Q: What does r2SCAN give for Al6 Ga3 Hf1 Zr2 (Fmmm, no. 69)?
A: The heat of formation is -0.51 eV/atom.